Zr4GaAl (P4/mcc, tetragonal), substitutional lead impurity at the gallium site (Pb_Ga), on 1 of 4 sublattice sites by DFT (r2SCAN) => density of states N(E) averaged over approximately E_F ± 0.4 eV 0.959 states/eV per atom
IrPdCuGa (F-43m, cubic), neutral copper antisite on the gallium site (Cu_Ga), 32-atom simulation cell by DFT-PBEsol => density of states N(E) averaged over approximately E_F ± 0.4 eV 0.563 states/eV per atom
TaCu3 (P4/mmm), Ag substituting for Cu (13-fold site), 1 in 24 by DFT (LDA) => density of states N(E) averaged over approximately E_F ± 0.4 eV 0.608 states/eV per atom
TaMo4CN4 (P3m1, trigonal), substitutional chromium impurity at the molybdenum site (Cr_Mo) (site 1 of 4), 25% Cr substitution by hybrid DFT (HSE06) => density of states N(E) averaged over approximately E_F ± 0.4 eV 0.392 states/eV per atom
SnGe13C2 (Cm), As substituting for Ge (site 1 of 13), 1 in 39 by HSE12s => density of states N(E) averaged over approximately E_F ± 0.4 eV 0.149 states/eV per atom
Y5AgZn2 (Fmmm, orthorhombic), substitutional cadmium impurity at the zinc site (Cd_Zn), on 1 of 8 sublattice sites by DFT-PBEsol => density of states N(E) averaged over approximately E_F ± 0.4 eV 1.153 states/eV per atom
Sr2IrGaO6 (C2/m) by DFT (LDA) => density of states N(E) averaged over approximately E_F ± 0.4 eV 0.565 states/eV per atom, spin polarisation near the Fermi level -4.33 %, largest local magnetic moment (spin contribution) 0.205 μB
DyPd2Sn (Fm-3m, cubic), substitutional gallium impurity at the tin site (Ga_Sn), on 1 of 8 sublattice sites by DFT-PBEsol (remark: doubtful: the run may have ended in a false, metastable or unconverged electronic or spin state) => density of states N(E) averaged over approximately E_F ± 0.4 eV 1.800 states/eV per atom, spin polarisation near the Fermi level -72.80 %, total magnetic moment per cell 38.63 μB, largest local magnetic moment (spin contribution) 4.765 μB
Ba2PtInO6 (Fm-3m, cubic), substitutional nitrogen impurity at the oxygen site (N_O), on 1 of 24 sublattice sites by r²SCAN+D3(BJ)-ATM => density of states N(E) averaged over approximately E_F ± 0.4 eV 0.542 states/eV per atom
Ti2Pt9Zn (P4/mmm, tetragonal) by HSE12s => density of states N(E) averaged over approximately E_F ± 0.4 eV 0.415 states/eV per atom
Pd6CuBi (P4/mmm, tetragonal) by r²SCAN+SOC => density of states N(E) averaged over approximately E_F ± 0.4 eV 0.852 states/eV per atom
Ca2Zn7Al (P-4m2, tetragonal), substitutional lanthanum impurity at the calcium site (La_Ca), on 1 of 8 sublattice sites by hybrid DFT (HSE06) => density of states N(E) averaged over approximately E_F ± 0.4 eV 0.374 states/eV per atom
Au4GeBi2 (P21/m, monoclinic) by HISS => density of states N(E) averaged over approximately E_F ± 0.4 eV 0.326 states/eV per atom
Hf2CuAgGe4 (P-4m2, tetragonal) by DFT (r2SCAN) => density of states N(E) averaged over approximately E_F ± 0.4 eV 0.353 states/eV per atom, E_mix (ref. HfCuGe2 and HfAgGe2, both P4/nmm) 20.48 meV/atom
CoSi4 (P3121) by HISS (remark: doubtful: the average over energy may be far from the value at the Fermi level itself, and can even change the other way) => density of states N(E) averaged over approximately E_F ± 0.4 eV 0.168 states/eV per atom
L12 FePd3, substitutional aluminum impurity at the iron site (Al_Fe), on 1 of 8 sublattice sites by DFT (r2SCAN) => density of states N(E) averaged over approximately E_F ± 0.4 eV 0.688 states/eV per atom, spin polarisation near the Fermi level -36.53 %, total magnetic moment per cell 30.98 μB, largest local magnetic moment (spin contribution) 3.576 μB